- amorphous indium zinc oxide with an atomic In:Zn ratio of 1:5, O atom (bonded to 1 In and 3 Zn at 1.94 to 2.17 Å), defect-free, quenched sample 4: r2SCAN with semicore states (remark: such values missed their lab check; a learned potential made the glass; the sign means little, as η is near 1) oxygen-17 quadrupolar coupling C_Q 2.58 MHz
- In-Ga-Zn oxide (amorphous, 4:1:1 metal atomic ratio), O atom (bonded to 3 In; 3.38 Å from the defect) at interstitial H (charge -1; as H on metal; nearest metals In at 1.8 Å, In at 2.1 Å, Zn at 3.0 Å, In at 3.1 Å and In at 3.4 Å): LAK on r2SCAN geometries (remark: such values missed their lab check; a learned potential made the glass; usually not the lowest form at this charge) oxygen-17 quadrupolar coupling C_Q 4.02 MHz
- amorphous In-Ga-Zn oxide (In:Ga:Zn = 1:4:1), O atom (bonded to 2 Ga and 1 Zn; 3.13 Å from the defect) at an O vacancy (charge 0; the missing O was bonded to 1 Ga and 2 Zn; nearest metals Zn at 1.5 Å, Ga at 1.7 Å, Zn at 1.9 Å, Ga at 3.2 Å and In at 3.6 Å): LAK on r2SCAN geometries (remark: such values missed their lab check; a learned potential made the glass; includes a lasting rearrangement of the glass) oxygen-17 quadrupolar coupling C_Q 5.47 MHz
- amorphous indium zinc oxide with an atomic In:Zn ratio of 1:3, O atom (bonded to 1 In and 3 Zn; 3.03 Å from the defect) at an O vacancy holding one H (charge -1; as H on metal; the missing O was bonded to 1 In and 3 Zn; nearest metals Zn at 1.5 Å, Zn at 1.9 Å, In at 2.2 Å, Zn at 2.7 Å and Zn at 2.9 Å): HSE06 on r2SCAN geometries (remark: such values missed their lab check; a learned potential made the glass; it may ionize in a larger cell; metals trap two of the electrons, and in HSE06 such forms are almost never as stable as charge +1; the sign means little, as η is near 1) oxygen-17 quadrupolar coupling C_Q -2.92 MHz
- In-Ga-Zn oxide (amorphous, 3:2:1 metal atomic ratio), O atom (bonded to 2 In, 1 Ga and 1 Zn; 3.39 Å from the defect) at interstitial H (charge +1; as a hydroxyl; nearest metals Ga at 2.4 Å, In at 2.6 Å, Ga at 2.7 Å, Ga at 3.1 Å and Ga at 3.2 Å): HSE06 on r2SCAN geometries (remark: such values missed their lab check; a learned potential made the glass; includes a lasting rearrangement of the glass; the sign means little, as η is near 1) oxygen-17 quadrupolar coupling C_Q -4.29 MHz
- amorphous gallium zinc oxide with an atomic Ga:Zn ratio of 2:1, O atom (bonded to 2 Ga and 1 Zn at 1.85 to 2.00 Å), defect-free, quenched sample 3: r2SCAN with semicore states (remark: such values missed their lab check; a learned potential made the glass) oxygen-17 quadrupolar coupling C_Q 5.23 MHz
- amorphous gallium zinc oxide with an atomic Ga:Zn ratio of 1:5, O atom (bonded to 4 Zn; 2.83 Å from the defect) at an O vacancy (charge +2; the missing O was bonded to 4 Zn; nearest metals Zn at 2.1 Å, Zn at 2.4 Å, Zn at 2.5 Å, Zn at 2.5 Å and Zn at 3.0 Å): r2SCAN meta-GGA (remark: such values missed their lab check; a learned potential made the glass) oxygen-17 quadrupolar coupling C_Q 1.71 MHz, quadrupole asymmetry parameter η 0.49
- Ga2O3 (amorphous), O atom (bonded to 4 Ga; to 3 Ga without the defect; 3.15 Å from the defect) at an O vacancy holding two H (charge +2; as one H on metal and a hydroxyl; the missing O was bonded to 3 Ga; nearest metals Ga at 1.9 Å, Ga at 2.3 Å, Ga at 2.5 Å, Ga at 2.7 Å and Ga at 2.9 Å): LAK on r2SCAN geometries (remark: such values missed their lab check; a learned potential made the glass) oxygen-17 quadrupolar coupling C_Q -1.95 MHz
- amorphous indium zinc oxide with an atomic In:Zn ratio of 1:1, O atom (bonded to 2 In and 2 Zn; 2.50 Å from the defect) at interstitial H (charge -1; as H on metal; nearest metals Zn at 1.6 Å, Zn at 1.6 Å, In at 2.9 Å, In at 2.9 Å and In at 3.2 Å): LAK on r2SCAN geometries (remark: such values missed their lab check; a learned potential made the glass; usually not the lowest form at this charge; includes a lasting rearrangement of the glass) oxygen-17 quadrupolar coupling C_Q 4.01 MHz
- amorphous indium gallium oxide with an atomic In:Ga ratio of 2:1, O atom (bonded to 2 In and 2 Ga; 3.22 Å from the defect) at an O vacancy (charge 0; the missing O was bonded to 2 In and 2 Ga; nearest metals Ga at 1.6 Å, In at 2.1 Å, Ga at 2.2 Å, In at 2.4 Å and Ga at 3.4 Å): r2SCAN meta-GGA (remark: such values missed their lab check; a learned potential made the glass; the structure isn't a minimum in HSE06; the sign means little, as η is near 1) oxygen-17 quadrupolar coupling C_Q 2.22 MHz, quadrupole asymmetry parameter η 0.93
- In-Ga-Zn oxide (amorphous, 2:3:1 metal atomic ratio), O atom (bonded to 1 In and 2 Ga at 1.88 to 2.15 Å), defect-free, quenched sample 8: LAK on r2SCAN geometries (remark: such values missed their lab check; a learned potential made the glass) oxygen-17 quadrupolar coupling C_Q 5.09 MHz
- amorphous gallium zinc oxide with an atomic Ga:Zn ratio of 1:2, O atom (bonded to 3 Ga; 2.60 Å from the defect) at an O vacancy (charge 0; the missing O was bonded to 1 Ga and 2 Zn; nearest metals Ga at 1.5 Å, Zn at 1.5 Å, Zn at 2.1 Å, Ga at 3.2 Å and Zn at 3.4 Å): LAK on r2SCAN geometries (remark: such values missed their lab check; a learned potential made the glass) oxygen-17 quadrupolar coupling C_Q 5.43 MHz